gaseous Ir(PF3), name: (trifluorophosphine)iridium by ωB97M-V//ωB97X-D3(BJ) (remark: a ground state's spin is unsure) -> Ir 5d share of the extra electron's orbital in the relaxed anion 98 %, root-mean-square radius of the extra electron's orbital in the relaxed anion 1.2 Å
Ti(CH3CH(CH2)CH3)Cl3 adsorbate on the Al-terminated Al3Ti(110) slab by rev-vdW-DF2 -> longest C-C bond length within the adsorbate 1.56 Å, longest Ti-Cl bond length within the adsorbate 2.48 Å
bare W(110), reaction [C6H13S]* + MoCl5 → Cl* + [C6H13S]MoCl4 at a full inhibitor layer of hexanethiol (bound by HexSH → C6H13S* + ½ H2; 6.1 per nm²), less one molecule per cell,, 1.48 nm² cell by optB88-vdW//r2SCAN+rVV10 (remark: not checked against measurements; the reference layer relaxed to a lower form) -> reaction energy (from the separated reactants to the separated products) 1.38 eV
gaseous GaMe2Br, name: bromodimethylgallium by ωB97M-V without VV10//ωB97X-D3(BJ) (remark: not checked against measurements) -> mean static electronic polarizability 11.4 Å³
4-layer stack of H-MoTe2 in AbA BcB CaC AbA stacking, anion positions in capital letters, lowest atomic plane first by HSE06-D3(BJ) on r2SCAN+rVV10 geometries (remark: not checked against measurements) -> electrostatic potential step (vacuum above minus below) -157.5 mV, out-of-plane 2D polarization (positive upward) -1.395 pC/m
CHCHCHC* dissociation to CCHCHC* and H* on C54-phase TiSi2(131) with mixed Si/Ti termination (indexed with a < b < c) by r2SCAN+rVV10//rev-vdW-DF2 (remark: the same calculation in rev-vdW-DF2 missed its lab check) -> activation barrier from the adsorbed reactant 1.13 eV
Rh (Fm-3m), in tension along [110], other stresses relaxed by r2SCAN meta-GGA (remark: this method missed its lab check) -> ideal tensile strength (first peak of the true stress) 19.8 GPa, ratio of the ideal strength to the Young's modulus 0.046
H transfer from adsorbed H2O to adsorbed acac, giving Hacac* + OH*, on Ir(111), Hacac: acetylacetone (enol), acac: acetylacetonate by r2SCAN+rVV10//rev-vdW-DF2 (remark: not checked against measurements) -> reaction energy (each species adsorbed separately) 0.30 eV
gas-phase dissociative ionization e⁻ + Mo(O)EtCl → MoOCl + C2H5⁺ + 2 e⁻ by PBE0-D3(BJ)//ωB97X-D3(BJ) (remark: not checked against measurements; a ground state's spin is unsure) -> thermochemical threshold energy at 0 K 10.65 eV
amorphous mixed oxide of indium, gallium and zinc in the atomic proportions 2:1:1, Ga atom (bonded to 5 O; to 4 O without the defect; 3.09 Å from the defect) at interstitial H (charge -1; as a hydroxyl; nearest metals Ga at 2.4 Å, In at 2.5 Å, In at 2.6 Å, Zn at 2.7 Å and In at 3.0 Å) by LAK on r2SCAN geometries (remark: such values missed their lab check; a learned potential made the glass; it may ionize in a larger cell; metals trap two of the electrons, and in HSE06 such forms are almost never as stable as charge +1) -> quadrupole coupling C_Q of ⁷¹Ga 18.0 MHz
gas-phase reaction [In(OEt)3]2 → 2 In(OEt)3 by a collision-limit estimate on PBE0-D3(BJ) (remark: not checked against measurements) -> log10 of an upper bound on the high-pressure rate constant in s⁻¹ (200 °C) -3.4, log10 of an upper bound on the high-pressure rate constant in s⁻¹ (300 °C) 0.9, log10 of an upper bound on the high-pressure rate constant in s⁻¹ (400 °C) 3.8
gas-phase dissociative electron attachment e⁻ + SeCl(SMe) → Se(SMe)⁻ + Cl by B2GP-PLYP-D3(BJ)//ωB97X-D3(BJ) (remark: not checked against measurements) -> thermochemical threshold energy at 0 K 0.52 eV
gas-phase negative ion formation via e⁻ + FeCl2(CO) → FeCl(CO)⁻ + Cl by ωB97M-V//ωB97X-D3(BJ) (remark: not checked against measurements; spin-contaminated) -> thermochemical threshold energy at 0 K 2.32 eV
amorphous SiO2, reaction Si-O + NH3 → Si-NH2 + H-O of one molecule with one Si-O bond, lowest found in a search over such bonds by r2SCAN+rVV10 (remark: barely checked against measurements; a learned potential made the glass; probably about 0.2 eV too low, to judge by coupled cluster on molecules) -> transition-state energy (relative to the free gas and the empty glass) 0.21 eV
perovskite-phase SrTiO3, (111) film clamped to the lattice of SrIrO3, space group Cc, pseudocubic axes a ≤ b ≤ c by DFT (PBEsol) (remark: the same calculation in r2SCAN+rVV10 missed its lab check; functionals disagree on how polar it is; the cell is polar, so this may be a frozen ferroelectric's response; its symmetry isn't settled; r2SCAN+rVV10 missed a lab check of how strain shifts anatase's soft mode; omits the quantum motion that keeps real SrTiO3 non-polar) -> soft-mode frequency along a 31 cm-1, soft-mode frequency along b 27 cm-1, soft-mode frequency along c 27 cm-1, soft-mode share of the ionic permittivity along a 0.23, soft-mode share of the ionic permittivity along b 0.49, soft-mode share of the ionic permittivity along c 0.49
ZrO2 in the tetragonal P42/nmc structure with Zn replacing 9.38% of the cations, charge-balanced by vacancies on 4.69% of the O sites, unstressed, disorder represented by a single Zr29Zn3O61 quasirandom cell by r2SCAN+rVV10 (remark: this method missed its lab check; the tetragonal cell is distorted, and is tetragonal only on average) -> energy relative to the polar Pca21 phase -53.0 meV per formula unit
4H-SiC (P63mc), Ga on Si's site, on the hexagonal site of Si, net spin 1 μB at charge 0 and 0 μB at charge -1 by HSE06 hybrid DFT (remark: such energies were too low in their lab check) -> vertical emission energy if radiative (electron capture at charge 0) 2.62 eV, vertical photoionization energy (electron release from charge -1) 3.08 eV, vertical emission energy if radiative (hole capture at charge -1) 0.06 eV, vertical photoionization energy (hole release from charge 0) 0.52 eV
Si4O5N2 film on the Si(001) substrate, O atom (bonded to 2 Si at 1.61 to 1.62 Å with an angle of 148°; 3.0 Å from the defect's centre; 2.6 Å into the amorphous Si4O5N2 from the interface) at an N dangling bond (backed by two Si) with S in place of the N (charge 0; 4.8 Å into the amorphous Si4O5N2 from the interface) in a stack by r2SCAN ΔSCF on HSE06 geometries (remark: atoms' shifts narrowly missed their lab check; one small model of the interface) -> core-level O 1s binding-energy shift (relative to the mean line inside the amorphous Si4O5N2 without the defect) -0.26 eV
amorphous mixed oxide of indium, gallium and zinc in the atomic proportions 3:1:2, O atom (bonded to 2 In and 2 Ga; 2.94 Å from the defect) at interstitial H (charge -1; as H on metal; nearest metals Zn at 1.8 Å, In at 1.9 Å, Zn at 2.5 Å, In at 2.7 Å and Ga at 3.3 Å) by LAK on r2SCAN geometries (remark: such values missed their lab check; a learned potential made the glass; usually not the lowest form at this charge; includes a lasting rearrangement of the glass) -> quadrupole coupling C_Q of ¹⁷O -2.22 MHz
gaseous Ti(C5Me5)⁺, triplet, cation of: (pentamethylcyclopentadienyl)titanium by PBE0-D3(BJ)//ωB97X-D3(BJ) (remark: the singlet is spin-contaminated, so the true gap is probably about twice this) -> electronic energy of the singlet relative to the triplet 0.36 eV
a-SiCN:H (21 at.% H, Si46N32C26H28), reaction Si-H + NH3 → Si-NH2 + H2 of one molecule with one Si-H bond, for a single site chosen for its low-energy transition state, bond length 1.49 Å, the Si under attack bound to 1 H and 3 C and the departing H to 1 Si by r2SCAN+rVV10 (remark: the glass is a bond-switching model; other bonds change too; this glass's gap and easiest reactions may be those of defects; the highest of 2 saddles) -> zero-point correction to the transition-state energy (relative to the free gas and the empty glass) 0.09 eV
amorphous fluorinated silicon oxide (SiOF) with 7 at.% fluorine (simulation cell Si36F8O68), one He atom, at the migration bottleneck of one glass model, inside a ring with 12 Si and 12 O members, centred 2.53 Å from the nearest atom before gas insertion, tightest contact 2.60 Å from guest He to host O by r2SCAN+rVV10 (remark: not checked against measurements; the glass is a bond-switching model) -> barrier to permeation (highest point of the easiest path through the glass, relative to the free gas) 0.03 eV, barrier to diffusion (highest point of the easiest path through the glass, relative to the lowest site) 0.07 eV, zero-point correction to the barrier to permeation 0.02 eV
amorphous InGaO_x (In/Ga = 1/2), Ga atom (neighbours O at 1.82, 1.82, 1.88 and 1.89 Å; nearest metal Ga at 3.05 Å), quenched sample no. 1, free of defects by HSE06 ΔSCF on r2SCAN geometries (remark: not checked against measurements; a learned potential made the glass) -> core-level Ga 2p binding-energy shift (relative to its element's mean in the defect-free film) 0.12 eV
bare Ru(0001), reaction RuCp2 → C10H9Ru* + H* (by C-H scission; RuCp2 = bis(cyclopentadienyl)ruthenium) at a full inhibitor layer of butanethiol (bound by BuSH → C4H9S* + ½ H2; 5.7 per nm²), less one molecule per cell,, 1.57 nm² cell, gas at 10 Pa by transition-state theory on rev-vdW-DF2//r2SCAN+rVV10 (remark: not checked against measurements; an unconfirmed saddle; assumes that the H is carried off; with estimated vibrations) -> log10 of the net rate per site in s⁻¹, ignoring competing reactions (150 °C) -10.0, log10 of the net rate per site in s⁻¹, ignoring competing reactions (250 °C) -8.2, log10 of the net rate per site in s⁻¹, ignoring competing reactions (350 °C) -6.9